Q: What does r²SCAN give for SrRhSn₂ (Cmcm)?
A: The shear modulus is 24.1 GPa, the Young's modulus is 65.0 GPa, the Poisson ratio is 0.35, the density is 6.90 g/cm³, the hydrostatic bulk modulus is 68.9 GPa and the universal anisotropy index is 0.43.

Q: What does r²SCAN give for Ti₄Fe₃Ni (Pmmm)?
A: The shear modulus is 75.2 GPa, the Young's modulus is 189 GPa, the Poisson ratio is 0.26, the density is 6.54 g/cm³, the hydrostatic bulk modulus is 129 GPa and the universal anisotropy index is 0.06.